near-interfacial V_O in an amorphous HfO₂/Al₂O₃ bilayer, both layers amorphous, 5.5 Å into the amorphous HfO2 from interface 1, at a site bonded to 3 Hf | HISS (remark: one site in one model; a metastable level in HSE06; not converged with the cell's size; the same calculation in HSE06 missed its lab check) | +1/0 CTL referenced to the VBM of amorphous HfO₂ 4.82 eV
oxygen vacancy with incorporated nitrogen near the interface between amorphous HfO₂ and the amorphous SiO₂ beneath it, 1.2 Å into the amorphous HfO2 from interface 1 | TASK (remark: one site in one model; a metastable level in HSE06; the same calculation in HSE06 missed its lab check) | 0/-1 CTL referenced to the VBM of amorphous HfO₂ 1.27 eV